## LiAlSiS4 in I222
r²SCAN results
theoretical density: 1.94 g/cm3
decomposition energy (negative if stable): 35 meV/atom
cohesive energy (E_coh): 4.23 eV/atom

## CuHf4S8 in F-43m
r2SCAN+rVV10 results
theoretical density: 6.34 g/cm3
decomposition energy (negative if stable): 10 meV/atom
cohesive energy (E_coh): 5.93 eV/atom
DOS(EF): 0.24 per eV per atom

## CaPt2AuB in P4/nmm
r²SCAN results
theoretical density: 13.03 g/cm3
decomposition energy (negative if stable): 82 meV/atom
cohesive energy (E_coh): 5.25 eV/atom
DOS(EF): 0.21 per eV per atom

## tetragonal ScFe₂Ga in No. 139
r²SCAN results
theoretical density: 6.36 g/cm3
decomposition energy (negative if stable): 245 meV/atom
cohesive energy (E_coh): 4.15 eV/atom
DOS(EF): 0.55 per eV per atom